Q: What does PBEsol+SOC give for MgAu5Sn in P4/mmm?
A: The calculated electronic band gap is 0.00 eV.

Task: estimate the HSE06+D3(BJ) result for HgVS2 in Pmc21 (spins alternating (100) planes).
Answer: calculated electronic band gap 0.00 eV